formula & symmetry & functional & enthalpy of formation [eV/atom] \\
\hline
Cu7S3Cl4 & I-4m2 & DFT (r2SCAN) & -0.5 \\
Ba3 H1 N4 Re1 & I4/mcm, No. 140 & DFT (r2SCAN) & -1.0 \\
Hf2GaSb & P21 & r²SCAN+rVV10 & -0.5 \\
In1 Rb2 Se4 Tl1 & I-42m, No. 121 & DFT (r2SCAN) & -1.0 \\